Calculations on orthorhombic Zr$_{2}$TiHfO$_{8}$ (Imm2, No. 44) with HSE06 yield a calculated minimum direct band gap of 4.385 eV.
With rev-vdW-DF2, we obtain for trigonal YIn$_{2}$GaN$_{4}$ (P3m1, No. 156) (at the lattice parameters of ScIn$_{2}$GaN$_{4}$) a calculated minimum direct band gap of 0.843 eV.